First-principles data

Co₃Ni₃Pt₂ [#47], superlattice period 1 + 1 by DFT-PBEsol => shear modulus (VRH average) 111.9 GPa, Hill-averaged Young's modulus 291.0 GPa, Poisson's ratio νH in the Hill approximation 0.300, polycrystalline longitudinal elastic wave velocity vl 5.455 km s⁻¹, polycrystalline transverse sound velocity 2.914 km s⁻¹, Debye temperature from elastic constants 426.8 K
HfMn₂AsP [#123], superlattice period 1 + 1 by PET-OMat-S (machine-learned potential) => shear modulus (VRH average) 70.71 GPa, Hill-averaged Young's modulus 188.2 GPa, Poisson's ratio νH in the Hill approximation 0.331, polycrystalline longitudinal elastic wave velocity vl 5.480 km s⁻¹, polycrystalline transverse sound velocity 2.757 km s⁻¹, Debye temperature from elastic constants 381.2 K
ZrRu2SiGe [P4/mmm], 1 + 1 superlattice by PET-OMAD-S (machine-learned potential) => shear modulus (VRH average) 64.12 GPa, Hill-averaged Young's modulus 172.0 GPa, Poisson's ratio νH in the Hill approximation 0.341, polycrystalline longitudinal elastic wave velocity vl 5.656 km s⁻¹, polycrystalline transverse sound velocity 2.779 km s⁻¹, Debye temperature from elastic constants 370.5 K
Mo₂CoNi [#139] by DFT-PBEsol => shear modulus (VRH average) 119.6 GPa, Hill-averaged Young's modulus 312.3 GPa, single-crystal elastic constant C11 347.5 GPa, single-crystal elastic constant C12 254.0 GPa, single-crystal elastic constant C13 205.3 GPa, single-crystal elastic constant C33 392.3 GPa
gallium vanadate [#82] by DFT-PBEsol => shear modulus (VRH average) 8.03 GPa, Hill-averaged Young's modulus 18.48 GPa, single-crystal elastic constant C11 31.27 GPa, single-crystal elastic constant C12 -15.96 GPa, single-crystal elastic constant C13 5.88 GPa, single-crystal elastic constant C33 36.43 GPa
IrNi₃ [#44] by SevenNet-0 (machine-learned potential) => shear modulus (VRH average) 72.35 GPa, Hill-averaged Young's modulus 197.1 GPa, highest phonon frequency at q = 0 for the cell used in the calculation 270.2 cm⁻¹, Poisson's ratio νH in the Hill approximation 0.362, polycrystalline longitudinal elastic wave velocity vl 5.109 km s⁻¹, polycrystalline transverse sound velocity 2.374 km s⁻¹
HfTiC [#160], superlattice period 1 + 1 by PET-OMAD-S (machine-learned potential) => shear modulus (VRH average) 67.37 GPa, Hill-averaged Young's modulus 172.7 GPa, highest phonon frequency at q = 0 for the cell used in the calculation 683.2 cm⁻¹, Poisson's ratio νH in the Hill approximation 0.282, polycrystalline longitudinal elastic wave velocity vl 4.960 km s⁻¹, polycrystalline transverse sound velocity 2.734 km s⁻¹
Co₂GaGe [#225] by PET-OMat-S (machine-learned potential) => shear modulus (VRH average) 47.06 GPa, Hill-averaged Young's modulus 128.3 GPa, single-crystal elastic constant C11 209.7 GPa, single-crystal elastic constant C12 129.2 GPa, single-crystal elastic constant C44 52.21 GPa, Poisson's ratio νH in the Hill approximation 0.363
Pd₄AgAuSn₂ [#123], superlattice period 1 + 1 by PET-MAD-S 1.6 (machine-learned potential) => shear modulus (VRH average) 19.04 GPa, Hill-averaged Young's modulus 54.32 GPa, Poisson's ratio νH in the Hill approximation 0.427, polycrystalline longitudinal elastic wave velocity vl 3.550 km s⁻¹, polycrystalline transverse sound velocity 1.270 km s⁻¹, Debye temperature from elastic constants 167.0 K
CuAgAs2S2 [Pmc21], 1 + 1 superlattice by PET-OMAD-S (machine-learned potential) => shear modulus (VRH average) 19.28 GPa, Hill-averaged Young's modulus 52.58 GPa, highest phonon frequency at q = 0 for the cell used in the calculation 364.2 cm⁻¹, Poisson's ratio νH in the Hill approximation 0.364, polycrystalline longitudinal elastic wave velocity vl 4.187 km s⁻¹, polycrystalline transverse sound velocity 1.937 km s⁻¹
hcp gold [#194] by SevenNet-l3i5 (machine-learned potential) => shear modulus (VRH average) 15.95 GPa, Hill-averaged Young's modulus 46.04 GPa, single-crystal elastic constant C11 177.2 GPa, single-crystal elastic constant C12 135.2 GPa, single-crystal elastic constant C13 123.3 GPa, single-crystal elastic constant C33 135.5 GPa [measured: Au (Fm-3m): shear modulus 27 GPa (polycrystal, pure, annealed); Au (fcc, Fm-3m): Young's modulus 81 GPa (293 K)]
CuAgP₂N₄ [#82], superlattice period 1 + 1 by PET-OMat-S+D3(BJ) (machine-learned potential) => shear modulus (VRH average) 76.98 GPa, Hill-averaged Young's modulus 203.6 GPa, highest phonon frequency at q = 0 for the cell used in the calculation 1026 cm⁻¹, Poisson's ratio νH in the Hill approximation 0.323, polycrystalline longitudinal elastic wave velocity vl 7.090 km s⁻¹, polycrystalline transverse sound velocity 3.628 km s⁻¹